DFT results

Calculations on NNaSn (space group P6_3mc) with r2SCAN+rVV10 yield a shortest Sn–N bond length of 2.19 Å and a shortest Na–N bond length of 2.48 Å.